DFT results

monoclinic HfO2 (P2_1/c, monoclinic), W_Hf–S_O, charge +1, spin 1/2, on the O site with 4 Hf at a mean 2.20 Å, about C1 symmetry, nucleus: Hf with 7 O at 2.03 to 2.25 Å, 3.27 Å from the atom with the most spin, mean of 2 alike
functional: PBEsol on HSE06 geometries
Voronoi spin population of the atom: 0.009 electrons